## bare θ-TaN(0001), ending in Ta, Cl atom (in Cl2Hf; bonded to Hf, and to Ta of the surface; one of 2 alike) of reacted HfCl4 (split into Cl2Hf (on Ta) and 2 × Cl (on Ta)), coverage 1.12 per nm²
r²SCAN+rVV10 results
remark: the surface is metastable, as it has a lower form; other products may be lower
bond length Cl-Hf: 2.47 Å
bond length Cl-Ta (to the surface): 2.68 Å
height above the adsorbate-free surface's top heavy atom: 2.8 Å